Task: estimate the DD-r2SCANH with spin-orbit coupling result for LaAgOSe [P4/nmm].
Answer: DD-r2SCANH minimum direct gap minus fundamental gap 0.00 eV